Computed values

According to r²SCAN, CrB-type CaSi has a lowest optical phonon frequency at Γ (imaginary shown as negative) of 151.9 cm^-1.
According to PBEsol, GeSiO4 [Cmmm] (+1.5% biaxial strain in the (001) plane) has a lowest optical phonon frequency at Γ (imaginary shown as negative) of 186.5 cm^-1 and a mean high-frequency relative permittivity of 3.924.